Calculated properties

- monoclinic Sb3AsSe6 (10-1) [P21/m, monoclinic], terminated by Se over As, Se and Sb, from the bulk band edges: r2SCAN+rVV10 IP 4.89 eV